First-principles data

[r2SCAN shifted to the HSE06 gap] CdRb₃B₅O₁₀ (P2₁/c): n (λ = 589 nm, E at 5° to c) = 1.56, principal refractive index at 589 nm (axis close to the bc-plane normal) = 1.57, index of refraction for b-polarized light (589 nm) = 1.57
[r2SCAN shifted to the HSE06 gap] AmB₂H₈ (Fdd2): na(589 nm) = 2.20, index of refraction for b-polarized light (589 nm) = 2.20, refractive index along the c axis at 589 nm = 2.35
[r2SCAN shifted to the HSE06 gap] ZnCaOSe (Pnma): na(589 nm) = 2.19, index of refraction for b-polarized light (589 nm) = 2.33, refractive index along the c axis at 589 nm = 2.20
[r2SCAN+rVV10 shifted to the HSE06 gap] AgLa₂KS₄ (Cmcm): na(589 nm) = 2.49, index of refraction for b-polarized light (589 nm) = 2.42, refractive index along the c axis at 589 nm = 2.51
[r2SCAN shifted to the HSE06 gap] PdLuNaO₃ (C2/m): n (λ = 589 nm, E at 7° to c) = 2.14, principal refractive index at 589 nm (axis close to the bc-plane normal) = 2.32, index of refraction for b-polarized light (589 nm) = 2.71
[r2SCAN+U shifted to the HSE06 gap] TaCo₂LaBa₂O₈ (P2/m): refractive index at 589 nm in a direction 33° from the a axis = 2.21, index of refraction for b-polarized light (589 nm) = 2.23, n (λ = 589 nm, E at 33° to c) = 2.24
[r2SCAN+rVV10 shifted to the HSE06 gap] HfMn₂Se₆ (C2/m): n (λ = 589 nm, E at 31° to c) = 3.72, refractive index at 589 nm in a direction 15° from the a axis = 3.50, index of refraction for b-polarized light (589 nm) = 3.85
[r2SCAN+rVV10 shifted to the HSE06 gap] Sn₂RaCl₆ (C2/m): refractive index at 589 nm in a direction 14° from the a axis = 1.99, n (λ = 589 nm, E at 37° to c) = 2.04, index of refraction for b-polarized light (589 nm) = 2.18
[r2SCAN shifted to the HSE06 gap] ScMnAsO (P4/nmm): no(589 nm) = 4.29, refractive index along the c axis at 589 nm = 4.19
[r2SCAN shifted to the HSE06 gap] Rb₂BrClF₈ (Immm): na(589 nm) = 1.40, index of refraction for b-polarized light (589 nm) = 1.79, refractive index along the c axis at 589 nm = 1.81
[r2SCAN+rVV10 shifted to the HSE06 gap] PbTcO4I (C2/m): index of refraction for b-polarized light (589 nm) = 2.33, refractive index at 589 nm in a direction 4° from the a axis = 2.56, n(589 nm) nearly ⊥ ab = 2.85
[r2SCAN shifted to the HSE06 gap + SOC] NaCsPo (P4/nmm): no(589 nm) = 2.50, refractive index along the c axis at 589 nm = 2.53
[r2SCAN shifted to the HSE06 gap] Bi₂SmO₄Br (P4/mmm): no(589 nm) = 2.42, refractive index along the c axis at 589 nm = 2.29
[r2SCAN+rVV10 shifted to the HSE06 gap] NaAg2YCl6 (R3): no(589 nm) = 1.85, refractive index along the c axis at 589 nm = 1.83
[r2SCAN+rVV10 shifted to the HSE06 gap] InLaBa₂Te₅ (Cmc2₁): na(589 nm) = 3.20, index of refraction for b-polarized light (589 nm) = 2.94, refractive index along the c axis at 589 nm = 3.21
[r2SCAN shifted to the HSE06 gap] ZrSrBaO₄ (I4mm): no(589 nm) = 1.97, refractive index along the c axis at 589 nm = 2.02